DFT results

transition-state theory on HSE06-D3(BJ)//r2SCAN+rVV10 run on low-cristobalite SiO2(101) carrying 4.9 Si-H moieties per nm², tetrakis(ethylmethylamido)hafnium adsorbed, 1.63 nm² cell (remark: not checked against measurements) finished: log10 of the rate constant of molecular desorption in s⁻¹ (150 °C) = 9.8, log10 of the rate constant of molecular desorption in s⁻¹ (250 °C) = 11.5, log10 of the rate constant of molecular desorption in s⁻¹ (350 °C) = 12.7
transition-state theory on rev-vdW-DF2//r2SCAN+rVV10 run on bare Cu(111), Si(NCO)4 adsorbed on a full inhibitor layer of butanethiol (bound by BuSH → C4H9S* + ½ H2; 6.1 per nm²), less one molecule per cell,, 1.48 nm² cell (remark: not checked against measurements; with estimated vibrations) finished: log10 of the rate constant of molecular desorption in s⁻¹ (150 °C) = 11.9
transition-state theory on r2SCAN+rVV10 run on clean TiN(100), tricarbonyl(trimethylenemethane)ruthenium adsorbed on a full inhibitor layer of octylphosphonic acid (bound by OctPO3H2 → PC8H18O3* + ½ H2; 5.0 per nm²), 1.78 nm² cell (remark: not checked against measurements; with estimated vibrations) finished: log10 of the rate constant of molecular desorption in s⁻¹ (150 °C) = 12.8
transition-state theory on optB88-vdW//r2SCAN+rVV10 run on bare W(110) slab, dimethylbis(methylcyclopentadienyl)hafnium adsorbed on a full inhibitor layer of acetic acid (bound by AcOH → C2H3O2* + ½ H2; 7.4 per nm²), less one molecule per cell,, 1.48 nm² cell (remark: not checked against measurements; its electronic state is in doubt; with estimated vibrations) finished: log10 of the rate constant of molecular desorption in s⁻¹ (150 °C) = 12.4